Calculated properties

According to r²SCAN, a C interstitial in zinc blende gallium arsenide (F-43m, #216) (ground-state structure at each charge state q) (remark: the spin is unsure) has a relaxation volume (charge 0) of 14.4 Å³, a slope of the formation energy with tensile biaxial strain in the (001) plane (charge 0, minimum over orientations) of -131 meV/%, a slope of the formation energy with tensile biaxial strain in the (001) plane (charge 0, maximum over orientations) of 37 meV/%, a slope of the formation energy with tensile strain under uniaxial stress along [110] (charge 0, minimum over orientations) of -64 meV/% and a slope of the formation energy with tensile strain under uniaxial stress along [110] (charge 0, maximum over orientations) of 58 meV/%.
According to r²SCAN, a substitutional O atom complexed with a substitutional Mg atom in cubic diamond (carbon) (ground-state structure at each charge state q) (remark: the spin is unsure) has a relaxation volume (charge 0) of 12.2 Å³, a slope of the formation energy with tensile biaxial strain in the (001) plane (charge 0, minimum over orientations) of -678 meV/%, a slope of the formation energy with tensile biaxial strain in the (001) plane (charge 0, maximum over orientations) of -487 meV/%, a slope of the formation energy with tensile strain under uniaxial stress along [110] (charge 0, minimum over orientations) of -360 meV/% and a slope of the formation energy with tensile strain under uniaxial stress along [110] (charge 0, maximum over orientations) of -199 meV/%.